## PbS (space group P63mc), (10-10) surface, 7.1 Å film
DFT-LDA results
remark: doubtful: it includes the strain energy of another functional's geometry
specific surface energy: 0.41 J/m²

## CuSr2O3(001) surface (space group Immm, orthorhombic), film 19.1 angstroms in thickness
PBE+D3 results
specific surface energy: 0.84 J/m²